With ωB97M-V//ωB97X-D3(BJ), we obtain for gaseous W(NH2)3⁺ (cation of: triamidotungsten) (remark: a ground state's spin is unsure) a spin multiplicity of the ground state of 3.

Calculations on gaseous SbEt2⁺ (cation of: diethylantimony) with ωB97M-V//ωB97X-D3(BJ) yield a spin multiplicity of the ground state of 1.

With ωB97M-V//ωB97X-D3(BJ), we obtain for gaseous O3 (name: ozone) (remark: spin-contaminated) a spin multiplicity of the ground state of 1.

Calculations on gaseous Cu(OiPr)⁺ (cation of: isopropoxocopper) with ωB97M-V//ωB97X-D3(BJ) yield a spin multiplicity of the ground state of 2.

With ωB97M-V//ωB97X-D3(BJ), we obtain for gaseous ZrCp(OH)2⁺ (cation of: (cyclopentadienyl)dihydroxozirconium) a spin multiplicity of the ground state of 1.

Calculations on gaseous HfCpBr2⁻ (anion of: dibromo(cyclopentadienyl)hafnium) with ωB97M-V//ωB97X-D3(BJ) (remark: a ground state's spin is unsure) yield a spin multiplicity of the ground state of 1.

With ωB97M-V//ωB97X-D3(BJ), we obtain for gaseous SF4Br⁻ (anion of: bromotetrafluorosulfur) a spin multiplicity of the ground state of 1.

Calculations on gaseous Hf(NCO)2 (name: bis(isocyanato)hafnium) with ωB97M-V//ωB97X-D3(BJ) yield a spin multiplicity of the ground state of 1.